Simulation summary

Task: estimate the r2SCAN result for an In atom (bonded to 6 O; 3.91 Å from the defect) (the higher in shift of 2 such) at an O vacancy holding one H (charge -1; as H on metal; the missing O was bonded to 2 In and 2 Zn; nearest metals In at 2.0 Å, Zn at 2.0 Å, In at 2.5 Å, Zn at 2.8 Å and Ga at 3.6 Å) in amorphous-phase InGaZnO₄ (remark: not checked against measurements; a learned potential made the glass; it may ionize in a larger cell; metals trap two of the electrons, and in HSE06 such forms are almost never as stable as charge +1; without the cell's charged background, about 0.2 eV higher per unit of positive charge; with the core hole its sign may differ).
Answer: initial-state contribution to the In 1s binding energy shift from the average over In atoms in the defect-free film 0.29 eV and initial-state In 1s core-level binding energy shift relative to the same atom in the defect-free structure 0.26 eV

Q: What does r2SCAN give for an In atom (bonded to 6 O; to 5 O without the defect; 3.84 Å from the defect) at interstitial H (charge -1; as H on metal; nearest metals Zn at 1.6 Å, Zn at 1.7 Å, In at 2.9 Å, In at 3.1 Å and Zn at 3.3 Å) in amorphous mixed oxide of indium, gallium and zinc in the atomic proportions 2:1:3 (remark: not checked against measurements; a learned potential made the glass; usually not the lowest form at this charge; without the cell's charged background, about 0.2 eV higher per unit of positive charge; with the core hole its sign may differ)?
A: The initial-state contribution to the In 1s binding energy shift from the average over In atoms in the defect-free film is -0.04 eV and the initial-state In 1s core-level binding energy shift relative to the same atom in the defect-free structure is -0.12 eV.